r2SCAN+rVV10 gives a surface Hf atom (bonded to 6 O, and to N of the adsorbate; 1.2 Å below the adsorbate-free surface's top heavy atom) beside reacted SiH2(NHtBu)2 (split into C4H12NSi (on Hf and O) and C4H10N (on Hf)) on pristine (-111) facet of m-HfO2 (coverage 0.76 × 10¹⁴ cm⁻²) (remark: other products may be lower) a minimum Hf–O bond length of 2.09 angstrom, a longest Hf–O bond of 2.38 angstrom and a d(Hf–N_ads) of 2.09 angstrom.